Calculated properties

crystal & case & method & remark & result \\
\hline
reaction CH₂CHCHCH₂* + O* → CH₂CHCHCH* + OH* on the Ru(0001) surface & - & harmonic transition-state theory on RPBE//rev-vdW-DF2 & - & log10(k_f/s⁻¹) at 200 °C, per site at unit coverages -1.2; log10(k_f/s⁻¹) at 300 °C, per site at unit coverages 1.4; log10(k_f/s⁻¹) at 400 °C, per site at unit coverages 3.2; log10 of the reverse reaction rate per site in s⁻¹ at unit coverages and 300 °C 4.3 \\
CH₃C(C)CH₃(ads) → CH₃C(C)CH₂(ads) + H(ads) on the Ir(111) surface & - & harmonic transition-state theory on RPBE//rev-vdW-DF2 & - & lg(k_fwd/s⁻¹) at 200 °C 4.3; lg(k_fwd/s⁻¹) at 300 °C 5.7; lg(k_fwd/s⁻¹) at 400 °C 6.8; log10 of the reverse reaction rate per site in s⁻¹ at unit coverages and 300 °C 6.4 \\
CCC* → C2* + C* on Mo(110) & - & harmonic transition-state theory on rev-vdW-DF2 & this method missed its lab check on barriers & lg(k_fwd/s⁻¹) at 200 °C 4.2; lg(k_fwd/s⁻¹) at 300 °C 5.8; lg(k_fwd/s⁻¹) at 400 °C 6.9; log10 of the reverse reaction rate per site in s⁻¹ at unit coverages and 300 °C -1.2 \\
the reaction Al(CH3)Br2* → Al(CH3)Br* + Br* on Al-terminated Al3Ta(110) & - & harmonic transition-state theory on rev-vdW-DF2 & this method missed its lab check on barriers & lg(k_fwd/s⁻¹) at 200 °C 8.1; lg(k_fwd/s⁻¹) at 300 °C 8.9; lg(k_fwd/s⁻¹) at 400 °C 9.4; log10 of the reverse reaction rate per site in s⁻¹ at unit coverages and 300 °C 11.5; log10 of the reactive uptake coefficient per gas-surface collision at T = 300 °C 0.0 \\
the reaction Rh(hfac)(CO)2* → Rh(CF3C(O)CC(CF3)O)(CO)2* + H* on Rh(111) & hfac: hexafluoroacetylacetonate & harmonic transition-state theory on RPBE//rev-vdW-DF2 & - & lg(k_fwd/s⁻¹) at 200 °C 1.3; lg(k_fwd/s⁻¹) at 300 °C 3.4; lg(k_fwd/s⁻¹) at 400 °C 5.0; log10 of the reverse reaction rate per site in s⁻¹ at unit coverages and 300 °C 4.1; log10 of the reactive uptake coefficient per gas-surface collision at T = 300 °C -12.5 \\
reaction Ir(acac)(CO)2* → Ir(acac)(CO)* + CO* on Si-terminated IrSi(011) (axes b < a < c) precovered with 6.4 Cl per nm² & 1.57 nm² cell, acac: acetylacetonate & harmonic transition-state theory on rev-vdW-DF2 & this method missed its lab check on clean surfaces' barriers; the surface itself rearranges; the layer rearranges into a higher form than its reference, and a lower one may exist; may be too fast, as any rise to the separated fragments isn't counted & lg(k_fwd/s⁻¹) at 200 °C 9.6; lg(k_fwd/s⁻¹) at 300 °C 10.2; lg(k_fwd/s⁻¹) at 400 °C 10.6; decadic logarithm of the reactive sticking coefficient at 300 °C in the absence of blocking by the layer 0.0 \\
elementary step *MoO → *Mo + *O on the Si-terminated tetragonal MoSi₂(112) surface & - & harmonic transition-state theory on rev-vdW-DF2 & this method missed its lab check on barriers; the saddle has no imaginary mode on a rigid slab; a much lower path may exist & lg(k_fwd/s⁻¹) at 200 °C 0.6; lg(k_fwd/s⁻¹) at 300 °C 2.7; lg(k_fwd/s⁻¹) at 400 °C 4.2; log10 of the reverse reaction rate per site in s⁻¹ at unit coverages and 300 °C 6.6 \\